1. MnGeO2 (P21): r2SCAN+U+rVV10 m* of holes at 4° from the a-axis 1.2 mₑ, effective mass of holes in the b direction 1.3 mₑ, effective mass of holes at 4° to the ab-plane normal 3.6 mₑ
2. C$_{10}$H$_{5}$FO$_{3}$ (P$\bar{1}$, No. 2): r2SCAN+rVV10 rate of change of the band gap with pressure -68.2 meV/GPa, calculated band-gap deformation potential dE_g/d ln V 0.96 eV, calculated dE_g^dir/d ln V 0.80 eV, bulk modulus 14.2 GPa